{"formula": "bare amorphous HfO2", "case": "reaction Hf(OtBu)4 → Hf(OtBu)3* + OtBu* (Hf(OtBu)4 = tetrakis(tert-butoxo)hafnium), 1.19 nm² cell, gas at 10 Pa", "xc": "transition-state theory on ωB97M-V//r²SCAN+rVV10", "remark": "r2SCAN+rVV10 missed its lab check on sticking probabilities; crowded by its periodic images; one patch of a glass that a learned potential made; the product can fall back, so it assumes a further step that takes 1 s", "log10 of the site-normalised net rate (s⁻¹) at 150 °C, parallel reactions not considered": 0.4, "log10 of the site-normalised net rate (s⁻¹) at 250 °C, parallel reactions not considered": 0.5, "log10 of the site-normalised net rate (s⁻¹) at 350 °C, parallel reactions not considered": 0.6, "log10 of the site-normalised net rate (s⁻¹) at 450 °C, parallel reactions not considered": 0.6}